First-principles data

crystal & case & method & remark & E$_{sol}$(Nd), hexagonal Nd$_{2}$O$_{3}$ consumed, monoclinic ZrO$_{2}$ released [eV per Nd] & magnitude of the doping-induced change in the vacuum-level step [eV] \\
\hline
freestanding ZrO$_{2}$ membrane with ($\bar{1}$11) faces and 6 cation layers, derived from the monoclinic P21/c polymorph & clean surfaces, 2 Nd substituting for Zr and 1 O vacancy per 44 Å² cell, dopants in the central layers & r2SCAN on r2SCAN+rVV10 geometries & not checked against measurements & 0.771 & 0.28 \\